Computed values

- Ti-Pt-Zn compound Ti2Pt9Zn in P4/mmm, No. 123, neutral Pt vacancy (site 2 of 4), 24-atom supercell, referenced to the pure elements: r2SCAN formation enthalpy 1.98 eV
- ordered LaCu2As0.5P1.5 in Amm2, No. 38: MACE-MPA-0 (machine-learned potential) ΔHf -0.74 eV per atom
- Zr-Au-In compound ZrAuIn in P6_3mc, No. 186, (11-20) face, slab thickness = 11.4 Å: HISS (remark: doubtful: it includes the strain energy of another functional's geometry) surface energy σ 1.76 J m⁻²
- ordered Ga0.25In0.75Sb0.5P0.25As0.25 in Pm, No. 6: HSE06 computed energy gap 0.16 eV
- Sr2WAgO6 (strontium tungsten silver oxide) in C2/m, No. 12: r2SCAN density of states within about 0.4 eV of the Fermi energy 0.220 states/eV per atom
- 1T-tantalum disulfide, substitutional Cu on the Ta site, 1/9 substitution: r²SCAN+rVV10 (remark: doubtful: the result may have an error that comes from the set-up or the analysis) mean dopant–neighbour distance over the 6 closest atoms 2.529 Å
- WHf2S6 in P-31m: PBEsol crystal density 6.846 g/cm³, mean nearest-neighbor separation 2.414 Å, a-axis lattice constant 6.160 Å, unit cell dimension c 5.411 Å, average distance between Hf and its 6 nearest neighbours 2.515 Å
- SrLaAuGe in F-43m, (110) surface, 5.3 Å film: HSE06 IP 3.05 eV
- CaCu2O4 in I41/a, Zn substituting for Cu, 1 in 8: r2SCAN total spin magnetic moment of the cell 0.997 μB, largest on-site spin moment 0.172 μB
- Cu-Al compound CuAl8 in I4/mmm, No. 139, (110) face, slab thickness = 11.9 Å: HISS work function Φ 4.53 eV
- V-Cu-Al compound VCuAl in P4/nmm, No. 129, (100) face, slab thickness = 7.6 Å: LDA density of states within about 0.2 eV of the Fermi energy 0.676 states/eV per atom
- laitakarite (Bi4Se3) in R-3m, No. 166, substitutional Na on the Bi site (6-fold site), 1/16 substitution: r²SCAN+D3(BJ) a-axis lattice constant 4.220 Å, unit cell dimension c 41.01 Å, mean dopant–neighbour distance over the 6 closest atoms 3.000 Å, volume change per atom -1.537 %
- Zr-Ta-Ir compound ZrTaIr2 in P4/mmm, No. 123, substitutional Co on the Ir site, 1/16 substitution: HSE06 density of states within about 0.4 eV of the Fermi energy 0.477 states/eV per atom
- vanadium digermanide (VGe2) in I4/mmm, No. 139, neutral B interstitial, 27-atom simulation cell: PBEsol density of states within about 0.4 eV of the Fermi energy 0.416 states/eV per atom
- B5N2P2As in I-4m2, No. 119, substitutional Se on the P site, 25% Se-doped: GFN1-xTB (tight binding) computed largest Eg near the Fermi energy 1.467 eV, computed energy gap between occupied and unoccupied states 0.000 eV
- K5H3F2 (110) surface in C2/m, No. 12, slab thickness = 14.6 Å: vdW-DF2 electron affinity (EA) 1.73 eV
- W-Co-Pt compound WCoPt in Imm2, No. 44: r2SCAN density of states within about 0.2 eV of the Fermi energy 0.708 states/eV per atom, average Fermi velocity 4.342 10⁵ m/s
- hexagonal delafossite ScCuO2, substitutional W on the Sc site, 1/8 substitution: WC total spin magnetic moment of the cell 3 μB, largest on-site spin moment 2.070 μB
- TiPdNiSn in F-43m, (110) surface, 4.4 Å film: PBEsol density of states within about 0.2 eV of the Fermi energy 1.001 states/eV per atom
- Lu4SO7 in Cm: HSE06 computed energy gap 4.69 eV
- RbCrSe2 (rubidium chromium selenide) in R-3m, No. 166: r²SCAN+rVV10 magnetic moment 0.75 μ_B/atom
- TaMoSe4 (tantalum molybdenum selenide), substitutional Cl on the Se site (next to 3 Ta) in a sheet, 1/24 substitution: LDA work function Φ 5.39 eV
- MgZn6S7 (magnesium zinc sulfide) in R3m, No. 160, substitutional As on the S site (site 7 of 7), 1/21 substitution: PET-OMat-S+D3(BJ) (machine-learned potential) substitution energy E_sub 3.55 eV
- NbV4In in F-43m, neutral V-on-In antisite, 24-atom cell: HISS density of states within about 0.4 eV of the Fermi energy 0.768 states/eV per atom
- gadolinium pyrogermanate (Gd2Ge2O7) in C2/m, No. 12, (110) face, slab thickness = 5.5 Å: r²SCAN+SOC (remark: doubtful: it includes the strain energy of another functional's geometry) surface energy σ 1.08 J m⁻²
- ordered Ta0.5Nb1.5NiSi2 in Cm, No. 8: BEEF-vdW average volume per atom 14.3 Å3/atom
- BaPt3 in R-3m, (10-10) surface, 7.9 Å film: HSE12s computed energy gap 0.00 eV
- Nb4CrN5 (niobium chromium nitride) in I4/m, No. 87: MACE-MPA-0 (machine-learned potential) ΔHf -0.84 eV per atom
- In5Al3As4Sb4 in R3m, neutral In vacancy (site 1 of 5), 64-atom cell, from the pure elements: SCAN+rVV10 (remark: doubtful: it includes the strain energy of another functional's geometry) formation enthalpy 3.46 eV
- ordered In0.6Ga0.4N in Cm, No. 8, substitutional Si on the N site (site 2 of 5), 1/15 substitution: r2SCAN total spin magnetic moment of the cell 1.059 μB, largest on-site spin moment 0.198 μB
- CoPd in R-3m, (10-11) surface, 9.1 Å film: HSE06 work function Φ 4.55 eV
- TaRuPtPd in Pmmm, neutral Pt-on-Ta antisite, 32-atom cell: PBEsol density of states within about 0.4 eV of the Fermi energy 0.803 states/eV per atom